First-principles data

At the PET-OMat-S (machine-learned potential) level, HfSi6C7 (space group Imm2) shows an incompressibility of 192 GPa. According to rVV10, tetragonal Ta4Sn4TeSe3 (space group I4mm, tetragonal) (remark: doubtful) has an incompressibility of 46 GPa. According to MACE-MPA-0 (machine-learned potential), MgBi4O8 (space group P-1) has an incompressibility of 77 GPa. At the PET-OMat-S (machine-learned potential) level, CaZn7O12 (space group Im-3) shows an incompressibility of 108 GPa. At the r²SCAN level, tetragonal AuCuSr4Sb2 (space group P4/mmm, tetragonal) (in the unit cell of Sr4CuAuBi2) shows an incompressibility of 34 GPa. According to PET-OMat-S (machine-learned potential), TiMnCoSn (space group F-43m) has an incompressibility of 161 GPa. At the SevenNet-0 (machine-learned potential) level, Sn2GeSiO8 (space group I-4) shows an incompressibility of 180 GPa. At the r²SCAN level, LiScHfCoCu2Al3 (space group Pm) shows an incompressibility of 104 GPa. At the r²SCAN level, tetragonal VHfSb (space group I4/mmm, tetragonal) shows an incompressibility of 132 GPa. At the r²SCAN level, Ba2AlBi5 (space group I4mm) shows an incompressibility of 29 GPa. According to EAM (force field), orthorhombic Mo5Ta3 (space group Imm2, orthorhombic) has an incompressibility of 235 GPa. At the SevenNet-l3i5 (machine-learned potential) level, monoclinic Ni3Mn7 (space group C2/m, monoclinic) (remark: not the ground state) shows an incompressibility of 133 GPa. According to MACE-MPA-0 (machine-learned potential), rhombohedral IrBa4Se6 (space group R-3c, rhombohedral) has an incompressibility of 27 GPa. According to LDA, tetragonal Zr2Ba2S5 (space group P4/mmm, tetragonal) has an incompressibility of 70 GPa. At the r²SCAN level, orthorhombic Al6RuCo5 (space group Cmmm, orthorhombic) (in the unit cell of Rh5RuAl6) shows an incompressibility of 114 GPa. At the r²SCAN level, hexagonal MoNbC2 (space group P-6m2, hexagonal) shows an incompressibility of 317 GPa.